Simulation summary

formula  space group  case  method  remark  result
amorphous InGaZnO₄ with a low mass density of 4.75 g cm⁻³  -  In atom (bonded to 4 O; 3.67 Å from the defect) at an O vacancy (charge +2; the missing O was bonded to 1 In and 2 Ga; nearest metals Ga at 1.9 Å, Ga at 2.0 Å, In at 2.4 Å, Ga at 3.3 Å and Ga at 3.5 Å)  HSE06 on r2SCAN geometries  such values missed their lab check, which had only other elements; a learned potential made the glass; the sign means little, as η is near 1  indium-115 quadrupolar coupling C_Q 377 MHz
reaction FeCl(CO)₄(g) + e⁻ → FeCl(CO)₃⁻(g) + CO⁺(g) + e⁻  -  -  r2SCAN-D4//ωB97X-D3(BJ)  not checked against measurements; the double hybrid and the other functionals disagree  thermochemical threshold at 0 K 12.11 eV
anatase TiO₂(001) hydroxylated to 4.7 terminal OH groups/nm²  -  C atom (bonded to H, O and 2 C) of intact adsorbed iPrOH, θ = 0.78 nm⁻²  HSE06 ΔSCF on r2SCAN+rVV10 geometries  not checked against measurements; the real surface's full reconstruction is left out  core-level C 1s binding-energy shift (relative to C bonded to H, O and 2 C in gaseous iPrOH) -0.08 eV
hydrogen interstitial close to the amorphous Al₂O₃/amorphous SiO₂ interface  -  host a-SiO₂, depth from interface 2: 0.3 Å, bonded neighbors: 1 O at q = +1, 1 Al at q = -1, Fermi level: VBM of a-Al₂O₃, reservoir: H₂ molecules  HISS  one site in one model; its depth differs with its charge; not checked against measurements  formation energy of the +1 charge state -3.57 eV; formation energy of the -1 charge state 5.57 eV
β-Si3N4  P63/m  Sb on Si's site, net spin 0 μB at charge +1 and 1 μB at charge 0  DD-r2SCAN  one charge is never the lowest (negative U); such values missed their lab check  PL FWHM (0 K, electron capture, initial charge +1) 0.55 eV; FWHM at 0 K of the luminescence from hole capture by a centre of charge 0 0.62 eV
amorphous In-Ga oxide (In:Ga = 1:5)  -  In atom (neighbours O at 2.09, 2.12, 2.16, 2.19 and 2.29 Å; nearest metal Ga at 3.05 Å; 5.21 Å from the defect) at an O vacancy holding one H (charge 0; as H on metal; the missing O was bonded to 3 Ga; nearest metals Ga at 1.8 Å, Ga at 2.0 Å, Ga at 2.7 Å, Ga at 3.1 Å and Ga at 3.4 Å)  r2SCAN  not checked against measurements; a learned potential made the glass; this method's Ga and In couplings were 30 to 70% too small in two measured radicals; the isotropic part lacks core polarization; this form is never the stable one in HSE06  ¹¹⁵In isotropic hyperfine coupling constant 82.1 MHz; ¹¹⁵In hyperfine interaction along the principal axis of weakest coupling 81.3 MHz; middle eigenvalue of the In-115 hyperfine matrix (ordered by magnitude) 81.6 MHz; ¹¹⁵In hyperfine coupling tensor principal component (largest in magnitude) 83.5 MHz
L12 Rh₃Nb  -  r²SCAN geometry  r2SCAN+SOC  -  average carrier speed at the Fermi level 6.35 ×10⁵ m/s
the reaction Ru(EtCp)(dmpd)* + O* → Ru(dmpd)* + cyclo[C(CH2CH3)(O)CHCHCHCH]* on Ru(0001)  -  dmpd: 2,4-dimethylpentadienyl  RPBE//rev-vdW-DF2  this method puts whole depositions too far uphill; an adsorbed state has a lower form, perhaps behind a barrier  energy of reaction with all species adsorbed separately -0.09 eV
otherwise H-covered 4H-SiC(0001) with bilayer steps  -  reaction CH3* + H* → CH4(g) (recombinative desorption) at two neighbouring atoms of a step's edge (C-CH3 and C-H), 2.62 nm² cell  ωB97M-V//r2SCAN+rVV10  r2SCAN+rVV10 missed its lab check on barriers; a higher saddle may lie on the way; a spin crossing wasn't calculated; its electronic state is in doubt; the saddle covers only part of the step  activation energy of the reverse reaction starting from the adsorbed products 0.78 eV
oxygen interstitial close to the amorphous Al₂O₃/amorphous InGaZnO₄ interface  -  3.9 Å into the amorphous InGaZnO4 from interface 1, bonded to 1 Ga + 2 O at charge +2, bonded to 1 Ga + 2 In at charge -2, Fermi level at the VBM of amorphous InGaZnO4, against O2 molecules  HISS  one site in one model; not checked against measurements  formation energy of the 0 charge state 0.87 eV; formation energy of the -1 charge state 3.04 eV; formation energy of the -2 charge state 5.47 eV
B–O bond cleavage in B(OH)₂-OSi(OH)₃ (a borosilicate glass cluster model) by H₃PO₄ in aqueous solution  -  associative pathway, 2 additional explicit waters, etchant concentration 1 mol/L  ωB97M-V/SMD//B3LYP-D4  this method missed its lab check; in ωB97M-V/SMD it lies below a neighboring minimum, so is no barrier from that side  Gibbs free energy of the second transition state (H transfer) relative to the separated reactants at 25 °C 44.0 kJ mol⁻¹
surface reaction BH₂OH_ads → BH₂_ads + OH_ads over Mo(110)  -  -  r2SCAN+rVV10//rev-vdW-DF2  the same calculation in rev-vdW-DF2 missed its lab check  activation energy (Ea) relative to the adsorbed reactant state 0.73 eV; transition-state energy relative to the gas-phase reactant -1.69 eV
wurtzite-structure GaN with 16.7% of its cation sites occupied by B  -  (0001)-oriented film at -2% epitaxial strain, biaxial, one Ga₄₀B₈N₄₈ special quasirandom structure, uniform switching through the hexagonal layered (h-BN-type) phase  r2SCAN  the same calculation in r2SCAN+rVV10 missed its lab check; real films switch at far lower fields  Ec,int from the path's maximum slope, forward direction 43.1 MV/cm; theoretical intrinsic coercivity from the steepest slope of the polarization-reversal path, backward 40.7 MV/cm
adsorbed SiH₃Cl on bare Cu(111)  -  molecularly adsorbed at 1.14 per nm²  r2SCAN+rVV10  at best metastable, as a reacted form is lower in r2SCAN+rVV10  deformation energy of the substrate 0.06 eV; deformation energy of the adsorbate 1.61 eV; interaction energy of the deformed adsorbate and surface -2.40 eV; non-local van der Waals contribution to the adsorption energy -0.35 eV; ZPE change on adsorption -0.05 eV; harmonic wavenumber of the highest-frequency adsorbate mode 2226 cm-1
alpha-quartz SiO₂  P3₂21, #154  substitutional Os impurity at the Si site, spin state with total moment 3 μB for defect charge -1 and 2 μB for defect charge -2, metastable form of the defect at charge -1  HSE06 + one-dimensional multiphonon theory  the repulsion is overstated; depends on where the coupling is taken; such values missed their lab check badly, and real capture can be far faster  direct multiphonon electron capture cross-section at 300 K, charge state -1 9.9e-22 cm²; direct multiphonon electron capture cross-section at 150 K, charge state -1 2.6e-23 cm²; direct multiphonon electron capture cross-section at 450 K, charge state -1 7.2e-21 cm²; electron trapping coefficient at 300 K via direct multiphonon emission, trap charge state -1 prior to capture 1.7e-14 cm³/s; Eσ for electron capture near 300 K, initial charge state q = -1 0.13 eV
charge-compensated Al/Si co-doped polar orthorhombic HfO₂ (Pca2_1) with Al on 6.25% and Si on 3.12% of cation sites and vacancies on 1.56% of O sites  -  zero stress, single Hf₂₉Al₂SiO₆₃ SQS, single domain, axis 1 ∥ long axis, axis 3 ∥ P (fluorite reference)  PBEsol  not checked against measurements  elastic constant C11 300 GPa; elastic constant C22 380 GPa; elastic constant C33 396 GPa; elastic constant C23 136 GPa; elastic constant C13 98 GPa; elastic constant C12 122 GPa
the gas-phase reaction BMe2(NEt2) → BMe(NEt2) + Me  -  -  PBE0-D3(BJ)  not checked against measurements  enthalpy of bond dissociation at 298 K 414.5 kJ mol⁻¹; molar reaction entropy Δ_rS_m at 298 K and 1 bar 170 J/(mol K)
the gas-phase addition WO2Cl2 + BH3 → WH(O)(BH2O)Cl2  -  -  transition-state theory with Eckart tunneling on ωB97M-V//ωB97X-D3(BJ)  not checked against measurements; in ωB97M-V at 300 °C it's limited by collisions, so only an upper bound; overstated, as the saddle lies below the reactants; may be far slower at low pressure  high-pressure-limit log₁₀(reaction efficiency per collision) at 100 °C 0.0; high-pressure-limit log₁₀(reaction efficiency per collision) at 200 °C 0.0; high-pressure-limit log₁₀(reaction efficiency per collision) at 300 °C 0.0; high-pressure-limit log₁₀(reaction efficiency per collision) at 400 °C 0.0
B2 AlPd  -  (110)-oriented single crystal, current in the (110) plane at 90° to [001], completely diffuse boundary scattering at the surfaces  r2SCAN + a Boltzmann size-effect model  not checked against measurements; its bulk resistivity comes from a calculation that missed its lab check  ρ_film (5 nm, 295 K) 14.6 micro-ohm cm; ρ_film (10 nm, 295 K) 10.9 micro-ohm cm; ρ_film (20 nm, 295 K) 9.00 micro-ohm cm
iPrOH adsorbed on Ge(100)-(2×1), with one H on each dimer atom  -  molecularly adsorbed at 0.78 per nm²  ωB97M-V//r2SCAN+rVV10  not checked against measurements  adsorbate binding energy Eb (more negative = stronger binding) -0.44 eV
gaseous ZnEt(OSiMe3)⁻  -  doublet, anion of: ethyl(trimethylsiloxo)zinc  ωB97X-D3(BJ)  the ion is at best metastable  zero-point energy EZP 4.845 eV
gas-phase reaction Se(CF3)Cl → SeCl + CF3  -  -  a collision-limit estimate on ωB97M-V//PBE0-D3(BJ)  not checked against measurements  log10 of the upper-bound first-order rate constant (s⁻¹) in the high-pressure limit at 200 °C -9.1; log10 of the upper-bound first-order rate constant (s⁻¹) in the high-pressure limit at 300 °C -4.3; log10 of the upper-bound first-order rate constant (s⁻¹) in the high-pressure limit at 400 °C -1.0
Zn-Si co-doped wurtzite Al₀.₆₇Sc₀.₃₃N with 2.08% Zn and 2.08% Si on the cation sites  -  unstressed, disorder represented by a single Al₃₀Sc₁₆SiZnN₄₈ quasirandom cell  HSE06  not checked against measurements  lattice constant a 3.261 Å; cell parameter c 5.003 Å
Ga₂Au₃Rb  Pnma, #62  r2SCAN-relaxed structure, b < c < a  PBEsol  -  ballistic conductance per unit area across the (001) plane 0.176 ×10¹⁵ S/m²; ballistic conductance per unit area across the (100) plane 0.219 ×10¹⁵ S/m²; ballistic conductance per unit area across the (010) plane 0.315 ×10¹⁵ S/m²; ballistic conductance per unit area across the (110) plane 0.311 ×10¹⁵ S/m²; ballistic conductance per unit area across the (101) plane 0.185 ×10¹⁵ S/m²; ballistic conductance per unit area across the (011) plane 0.270 ×10¹⁵ S/m²
gas-phase dissociation Zr(NMe2)2(OH)⁻ → Zr(NMe2)2⁻ + OH  -  -  ωB97M-V//ωB97X-D3(BJ)  not checked against measurements  ΔE_diss(0 K) 5.38 eV
Co(CH₃)Cl(ads) on CoAl(110) with Al/Co termination  -  -  rev-vdW-DF2  this method missed its lab check  formation energy referenced to solid Co and gas-phase CH₄, HCl and H₂ 0.11 eV
atomic H adsorbed on fluorinated monoclinic ZrO2(001), with 7.5 bridging F per nm²  -  θ = 0.93 nm⁻²  r2SCAN+rVV10  -  deformation energy of the substrate 1.38 eV; interaction energy of the deformed adsorbate and surface -2.52 eV; non-local van der Waals contribution to the adsorption energy -0.06 eV; ZPE change on adsorption 0.30 eV; harmonic wavenumber of the highest-frequency adsorbate mode 3699 cm-1
the gas-phase dissociative electron attachment e⁻ + ZnEt(nPr) → Zn(nPr)⁻ + C2H5  -  -  r2SCAN-D4//ωB97X-D3(BJ)  not checked against measurements  thermochemical threshold at 0 K 1.82 eV
Ga–P oxidation by Br₂(aq) in GaP modeled as the GaCl₂(H₂O)-PH₂ cluster  -  extra explicit H2O: 3, etchant: 1 mol/L, reaction type: multistep oxidation  ωB97M-V/SMD//B3LYP-D4  this method missed its lab check; the metal has fewer neighbors than in many solids, so may react far more easily than its film; the metal may hold too few waters; ωB97M-V's barriers on metals are below measured ones  overall free-energy barrier ΔG‡ (25 °C, largest climb from the reactants or any earlier minimum) 37.1 kJ mol⁻¹; log10 of the Eyring rate constant per bond (s⁻¹) at 25 °C and 1 M etchant 6.3
surface-bound PH₃ on aluminum-terminated θ-CuAl₂(001)  -  -  RPBE//rev-vdW-DF2  the same calculation in rev-vdW-DF2 missed its lab check  adsorption energy ΔE_ads (exothermic negative) -0.17 eV
Al  Fm3̄m, #225  biaxial tension, εxx = εyy, σzz = 0, z ⊥ (110)  RPBE  past the first instability in r2SCAN  average in-plane true stress at 14% biaxial strain 9.87 GPa; average in-plane true stress at 16% biaxial strain 10.3 GPa; average in-plane true stress at 18% biaxial strain 10.6 GPa; average in-plane true stress at 20% biaxial strain 10.7 GPa; average in-plane true stress at 22% biaxial strain 10.7 GPa; average in-plane true stress at 24% biaxial strain 10.6 GPa
Al(C₂H₅)I₂(a) → Al(C₂H₅)I(a) + I(a) on Al₃Sc(111)-Al/Sc  -  -  RPBE//rev-vdW-DF2  -  activation energy (Ea) relative to the adsorbed reactant state 0.10 eV; transition-state energy relative to the gas-phase reactant -1.00 eV